With r2SCAN meta-GGA, we obtain for Cd2OS in Cm a wavenumber of the lowest-lying optical phonon at the Brillouin zone centre (negative if imaginary) of 36.08 cm⁻¹.

Calculations on Ga1 P1 Pt5 in P4/mmm, no. 123 (-4.5% uniaxial strain along [110]) with HSE06 hybrid DFT yield a wavenumber of the lowest-lying optical phonon at the Brillouin zone centre (negative if imaginary) of 60.57 cm⁻¹.

Calculations on B1 C1 Hf2 in Amm2, no. 38 with PET-MAD-S 1.6 (machine-learned potential) yield a wavenumber of the lowest-lying optical phonon at the Brillouin zone centre (negative if imaginary) of 156.6 cm⁻¹.

With PET-OMat-S (machine-learned potential), we obtain for Co1 La1 Y1 in Immm, no. 71 (at 2 GPa) a wavenumber of the lowest-lying optical phonon at the Brillouin zone centre (negative if imaginary) of 32.23 cm⁻¹.

Calculations on As1 Te2 in C2/m, no. 12 (on the lattice of SbTe2) with r2SCAN+D3(BJ) yield a wavenumber of the lowest-lying optical phonon at the Brillouin zone centre (negative if imaginary) of -99.18 cm⁻¹.

Calculations on Ag1 As2 Ga3 Te2 in P-4m2, no. 115 with DFT (PBEsol) yield a wavenumber of the lowest-lying optical phonon at the Brillouin zone centre (negative if imaginary) of 28.33 cm⁻¹.

Calculations on Ag1 Au1 Cu1 Te4 V1 in P222, no. 16 with PET-MAD-S 1.6 (machine-learned potential) yield a wavenumber of the lowest-lying optical phonon at the Brillouin zone centre (negative if imaginary) of 36.05 cm⁻¹.

With PET-MAD-S 1.6 (machine-learned potential), we obtain for ordered Mg₀.₂₅Cd₀.₇₅S₀.₇₅Se₀.₂₅ in P3m1, no. 156 (at 4 GPa) a wavenumber of the lowest-lying optical phonon at the Brillouin zone centre (negative if imaginary) of 26.97 cm⁻¹.

Calculations on Fe1 Ni2 Te4 in C2/m, no. 12 (+3% biaxial strain in the (001) plane, other dimensions held) with DFT (PBEsol) yield a wavenumber of the lowest-lying optical phonon at the Brillouin zone centre (negative if imaginary) of 56.71 cm⁻¹.

Calculations on palmierite-type Ba₃Nb₂O₈ (-3% biaxial strain in the (10-10) plane, other dimensions held) with r2SCAN meta-GGA yield a wavenumber of the lowest-lying optical phonon at the Brillouin zone centre (negative if imaginary) of -55.99 cm⁻¹, an average high-frequency dielectric constant of 3.684 and a polarization-averaged long-wavelength refractive index of 1.919.

With GFN1-xTB (tight binding), we obtain for C1 Si7 in Amm2, no. 38 a wavenumber of the lowest-lying optical phonon at the Brillouin zone centre (negative if imaginary) of 69.94 cm⁻¹.

Calculations on C1 Sn3 in R-3m, no. 166 with r2SCAN meta-GGA yield a wavenumber of the lowest-lying optical phonon at the Brillouin zone centre (negative if imaginary) of -25.66 cm⁻¹.

With MACE-MPA-0 (machine-learned potential), we obtain for ordered Ga₀.₇₅Al₀.₂₅Sb₀.₂₅P₀.₇₅ in Pm, no. 6 (on the lattice of Ga3AlSbAs3) a wavenumber of the lowest-lying optical phonon at the Brillouin zone centre (negative if imaginary) of 64.85 cm⁻¹.

With MACE-MPA-0 (machine-learned potential), we obtain for ordered Hg₀.₂₅Zn₀.₇₅S₀.₂₅Te₀.₇₅ in P3m1, no. 156 (+0.8% biaxial strain in the (10-10) plane) a wavenumber of the lowest-lying optical phonon at the Brillouin zone centre (negative if imaginary) of 25.11 cm⁻¹.

Calculations on ordered AlP₀.₄As₀.₄Sb₀.₂ in R3m, no. 160 with PET-MAD-S 1.6 (machine-learned potential) yield a wavenumber of the lowest-lying optical phonon at the Brillouin zone centre (negative if imaginary) of 48.41 cm⁻¹.

With HSE06 hybrid DFT, we obtain for pyrite-type MgO₂ a wavenumber of the lowest-lying optical phonon at the Brillouin zone centre (negative if imaginary) of 228.6 cm⁻¹.

With DFT (PBEsol), we obtain for ordered Mg₀.₅Zn₀.₅S₀.₇₅Te₀.₂₅ in Amm2, no. 38 (at 4 GPa) a wavenumber of the lowest-lying optical phonon at the Brillouin zone centre (negative if imaginary) of 35.93 cm⁻¹.

Calculations on HfCuAg3Zn in R3m with PET-OMat-S (machine-learned potential) yield a wavenumber of the lowest-lying optical phonon at the Brillouin zone centre (negative if imaginary) of -48.08 cm⁻¹.

With DFT (PBEsol), we obtain for Hf2 O8 Pb1 Si1 in Cmm2, no. 35 a wavenumber of the lowest-lying optical phonon at the Brillouin zone centre (negative if imaginary) of 55.57 cm⁻¹.

With PET-OMat-S (machine-learned potential), we obtain for Al1 Co7 in Fm-3m, no. 225 (+1.5% uniaxial strain along [001], other dimensions held) a wavenumber of the lowest-lying optical phonon at the Brillouin zone centre (negative if imaginary) of 86.70 cm⁻¹.

With PET-MAD-S 1.6 (machine-learned potential), we obtain for Ir1 Si1 Ta1 in F-43m, no. 216 a wavenumber of the lowest-lying optical phonon at the Brillouin zone centre (negative if imaginary) of 203.1 cm⁻¹.

Calculations on Fe1 Nb1 Ti1 in Imma, no. 74 with PET-OMat-S (machine-learned potential) yield a wavenumber of the lowest-lying optical phonon at the Brillouin zone centre (negative if imaginary) of 57.05 cm⁻¹.

With r2SCAN meta-GGA, we obtain for SrHfPt2 in P4/mmm a wavenumber of the lowest-lying optical phonon at the Brillouin zone centre (negative if imaginary) of 72.59 cm⁻¹.

Calculations on Hf1 In2 Zn1 in I-4m2, no. 119 with PET-OMat-S (machine-learned potential) yield a wavenumber of the lowest-lying optical phonon at the Brillouin zone centre (negative if imaginary) of 47.71 cm⁻¹.